With r2SCAN+rVV10, we obtain for Mg8Hg3TcTe12 (space group P1) (elements: Mg and Tc) a ΔE for the lowest-energy Mg↔Tc site swap of -0.17 eV.